First-principles data

Calculations on VTa4NbC6 (P3m1) with r2SCAN yield a calculated band gap of 0.00 eV.

Calculations on PbZnS2 (Pmn21) with r2SCAN yield a formation energy of -0.77 eV/atom.

With PET-MAD-S 1.6 (machine-learned potential), we obtain for InGaBP3 (Cm) a volume of 18.5 Å³/atom.

Calculations on Si5CGe4 (I-4m2) with GFN1-xTB (tight binding) (remark: without LO-TO splitting) yield a highest zone-center phonon frequency of 428 cm-1.

Calculations on Al3PAs2 (Imm2) with PET-MAD-S 1.6 (machine-learned potential) yield a lowest optical phonon at the zone centre (negative if imaginary) of 100.8 cm⁻¹, a mean lattice thermal conductivity at 300 K of 54.61 W/(m K) and a mean lattice thermal conductivity at 300 K with a single isotope of each element of 54.61 W/(m K).

With HSE06, we obtain for Mn2SnO4 (Cmmm) a net magnetic moment of 0.00 μB/atom. Experiment gives Mn2SnO4 (spinel, Fd-3m) a saturation moment per atom of 0.0543 μB (magnetisation).

With PBEsol, we obtain for BaAu2O4 (I41/a) (-1.2% uniaxial deformation along [001]) an energy relative to the unstrained cell of 1.058 meV/atom and a uniaxial stress, positive in tension of -1.844 GPa.

Calculations on Na2MgZnSbAs (Pmm2) with r2SCAN yield a calculated band gap of 0.68 eV.

Calculations on AgSn (P4/nmm) with r2SCAN-L (remark: doubtful: it relaxed to a cell whose proportions differ from the given one's by over 8%) yield a volume of 22.7 Å³/atom.

Calculations on Rb2LiBi (Cmcm) (+2% (001) biaxial strain) with DSH yield a calculated smallest direct gap of 1.331 eV.

Calculations on MnTe (Cmc21) with LDA (VWN) yield a net magnetic moment of 0.00 μB/atom.

With PET-OMat-S (machine-learned potential), we obtain for Nb3Pd (Pm-3n) a formation energy of -0.14 eV/atom.

Calculations on InSbS (P21/m) with AM05 yield a hole mass (harmonic mean over directions) of 0.603 m_e.

With PBEsol, we obtain for KPbSb (P4/nmm) (remark: without LO-TO splitting) a highest zone-center phonon frequency of 105 cm-1.

With HSE06+BSE, we obtain for Ca2ZnO2ClBr (I4mm) (keeping the Sr2ZnO2ClBr lattice) a binding energy of the lowest direct exciton of 0.647 eV and a refractive index at 589 nm with excitons of 1.968.

Calculations on MgZrNi2 (Amm2) with PBEsol yield a bulk modulus of 110 GPa.

Calculations on RbKAuBi (Ama2) with PBEsol yield a lowest optical phonon at the zone centre (negative if imaginary) of 17.87 cm⁻¹.

Calculations on IrPtCuAl (Pmmm) with PBEsol yield a volume of 13.3 Å³/atom.

With PBEsol, we obtain for MgPtCuTl (F-43m) a density of states within about 0.2 eV of the Fermi level of 0.307 states/eV per atom, a mean Fermi velocity of 10.83 10⁵ m/s, an elastic constant C11 of 113.8 GPa, an elastic constant C12 of 116.4 GPa and an elastic constant C44 of 54.37 GPa.

Calculations on SrMg2As2 (I4/mmm) with MN15-L yield a mean electron effective mass of 0.29 m_e.

With PET-OMAD-S (machine-learned potential), we obtain for AlB4P3As2 (R3m) a lowest optical phonon at the zone centre (negative if imaginary) of 82.05 cm⁻¹.

With BLYP, we obtain for Cs2CaCd2Se4 (C2/m) a calculated smallest direct gap of 1.591 eV.

With MS2, we obtain for LuRu3B (Pm-3m) a density of states within about 0.2 eV of the Fermi level of 1.147 states/eV per atom.

Calculations on ScNiGe (Pnma) with r2SCAN yield a formation energy of -0.86 eV/atom.